[DFT-r2SCAN] FeMnZr [Pm]: average Bader volume per Zr atom = 15.2 Å3, average Bader volume per Mn atom = 15.6 Å3, average Bader volume per Fe atom = 15.9 Å3